MACE-MPA-0 (machine-learned potential) run on CuSnTe2 [R-3m] finished: E_f = -0.12 eV per atom
SevenNet-l3i5 (machine-learned potential) run on Mg4Ta2O9 [P63/m] finished: E_f = -2.76 eV per atom
SevenNet-0 (machine-learned potential) run on Ca2AlF8 [C2/m] finished: E_f = -3.38 eV per atom
PET-OMAD-S (machine-learned potential) run on BePb3S4 [I-42m] finished: E_f = -0.43 eV per atom